First-principles data

r2SCAN+rVV10 predicts that a surface O atom (bonded to Hf, and to Zr of the adsorbate; 0.3 Å above the adsorbate-free surface's top heavy atom) beside the adsorbed product of the step O-H* + O-Zr(NMe2)3* → (O)2Zr(NMe2)2* + HNMe2 (earlier: Zr(NMe2)4 binds at O-H and loses NMe2 as HNMe2) on hydroxyl-covered monoclinic HfO2(-111) with OH densities of 2.3 nm⁻² (terminal) and 2.3 nm⁻² (bridging) (surface concentration Γ = 0.76 nm⁻²) (remark: the product may have lower forms) has an oxygen–hafnium bond length of 2.03 Å and a d(O–Zr_ads) of 1.92 Å.